Task: estimate the ωB97M-V//r2SCAN+rVV10 with a CCSD(T) cluster correction result for the etch step (*Si)SiBr3 + HF(g) + H2O(g) → *SiH + H2O(g) + SiBr3F(g) (HF breaking the last Si-Si back bond, with H2O as the proton's relay) on Si(111) terminated with one H per outermost Si atom (1.15 nm² cell) (remark: r2SCAN+rVV10 missed its lab check on barriers; a higher saddle may lie on the way; the saddle covers only a later part of the step).
Answer: E(TS) − E(adsorbed state) 2.36 eV and energy of the TS referenced to the separated reactants 1.67 eV

Task: estimate the RPBE//r2SCAN+rVV10 result for the reaction O-HfCl3* + H2O → O-HfCl2(OH)* + HCl (co-reactant's ligand exchange; following O-H* + HfCl4 → O-HfCl3* + HCl; the grafted Hf is bonded to one O and one OH of the surface) on hydroxylated α-cristobalite SiO₂(101) with 4.9 single silanols per nm² (1.63 nm² cell) (remark: r2SCAN+rVV10 missed its lab check on barriers).
Answer: barrier height referenced to the adsorbed state 0.87 eV, apparent barrier referenced to separated reactants 0.36 eV, ΔE‡_rev (adsorbed products) -0.01 eV and effective energy barrier including the desorption step (largest climb from any state to any later state) 0.88 eV